Simulation summary

ωB97M-V//PBE0-D3(BJ) gives the gas-phase reaction HfF4(AsH3) → HfF4 + AsH3 (remark: not checked against measurements) a DH_298 (bond dissociation enthalpy) of 30.3 kJ mol⁻¹, a free energy change ΔG for the reaction at 298 K, 1 bar of -6 kJ mol⁻¹, a free energy change ΔG for the reaction at 500 K, 1 bar of -34 kJ mol⁻¹ and a free energy change ΔG for the reaction at 700 K, 1 bar of -61 kJ mol⁻¹. r2SCAN meta-GGA gives diffusion of the Cu self-interstitial along the coincidence interface of Al-terminated θ-CuAl2(001) with O-terminated α-quartz SiO2(0001) (periodic interface cell with 3:5 surface cells, 15° between the lattices, SiO$_{2}$ strain 3.5% × -0.4%) (remark: this method missed its lab check; an idealized interface) a segregation energy relative to the same defect in bulk CuAl$_{2}$ (negative = favourable) of -1.16 eV. a collision-limit estimate on CCSD(T)//PBE0-D3(BJ) gives the gas-phase reaction AlMe2(dmp) → AlMe2 + dmp (dmp: 3-dimethylaminopropyl) (remark: not checked against measurements) a log10 of an upper bound on the high-pressure rate constant in s⁻¹ at 200 °C of -26.7, a log10 of an upper bound on the high-pressure rate constant in s⁻¹ at 300 °C of -18.4 and a log10 of an upper bound on the high-pressure rate constant in s⁻¹ at 400 °C of -12.6. harmonic transition-state theory on RPBE//rev-vdW-DF2 gives the elementary step MoOBr$_{3}$* → MoOBr$_{2}$* + Br* on C-covered Mo(110) with 8.9 preadsorbed C atoms per nm² (surface cell area 1.12 nm²) (remark: the surface itself rearranges; an adsorbed state may be short-lived; the layer has a lower arrangement that the search missed; may include a further rebuilding of the surface) a log10 k$_{f}$(200 °C) in s⁻¹ of 12.5, a log10 k$_{f}$(300 °C) in s⁻¹ of 12.5 and a log10 k$_{f}$(400 °C) in s⁻¹ of 12.5. RPBE ΔSCF on r2SCAN+rVV10 geometries predicts that a C atom (bonded to 2 H, O and C) of intact adsorbed EtOH on bare NiAl(110) (coverage 1.08 per nm²) (remark: its lab check passed, but had no case like this; the hole is probably overscreened in this small cell) has a C 1s core-level binding energy (CLBE, Fermi-level reference, aligned to one measured peak) of 286.93 eV. r2SCAN+rVV10//rev-vdW-DF2 predicts that SiH$_{3}$SiHSiH$_{3}$/NbSi$_{2}$(10-12) (Si-terminated) (remark: the same calculation in rev-vdW-DF2 missed its lab check; some starts fell apart, so it may be short-lived) has a formation energy with SiH$_{4}$(g) and H$_{2}$(g) as reference states of -1.71 eV. PBE0-D3(BJ)//ωB97X-D3(BJ) predicts that the gas-phase dissociative electron attachment e⁻ + Si2 → Si⁻ + Si (parent molecule: disilicon) (remark: not checked against measurements) has a thermodynamic threshold energy at 0 K of 1.90 eV. PBE0-D3(BJ)//ωB97X-D3(BJ) gives gaseous AuCl(PF3) (name: chloro(trifluorophosphine)gold) (remark: not checked against measurements) a vertical ionization energy of 10.29 eV, an adiabatic ionization energy of 10.15 eV, a vertical electron affinity (VEA) of 0.35 eV, an adiabatic electron affinity of 1.09 eV and a vertical electron detachment energy of the anion of 3.82 eV.